Simulation summary

## MoZrS4, sheet
PBEsol results
DOS near E$_F$ (about ±0.2 eV): 0.573 states/eV per atom

## Ta$_2$TiC$_3$ (P$\bar{3}$m1)
LDA results
DOS near E$_F$ (about ±0.2 eV): 0.317 states/eV per atom

## La$_2$AgCuSi$_2$ (P$\bar{6}$m2), under uniaxial strain of +1.6% in the [0001] direction, other dimensions fixed
PBEsol results
DOS near E$_F$ (about ±0.2 eV): 0.684 states/eV per atom
E$_{strain}$: 1.883 meV/atom
uniaxial stress (tension positive): 1.701 GPa

## Ag$_5$InSnSb (Pmm2)
SCAN results
DOS near E$_F$ (about ±0.2 eV): 0.274 states/eV per atom